formula; case; theory; remark; ECN(Sn); average first-shell bond length of Sn [Å]; ECN(Zr); average first-shell bond length of Zr [Å]; ECN(O); average first-shell bond length of O [Å]
Sn-doped tetragonal ZrO2 (P42/nmc) with 6.25% of the cation sites substituted; clamped to the polar phase's (111) plane at +2% biaxial strain, in its own lowest orientation, one quasi-random Zr30Sn2O64 cell; r²SCAN+rVV10; the tetragonal cell is distorted, and is tetragonal only on average; 5.8; 2.063; 6.3; 2.143; 3.2; 2.138